DFT results

Within r2SCAN meta-GGA, SrGePN₃ (Pna2₁) is found to have a formation enthalpy of -0.8 eV/atom.
Within r2SCAN meta-GGA, CsF3 (I4/mcm) is found to have a formation enthalpy of -1.6 eV/atom.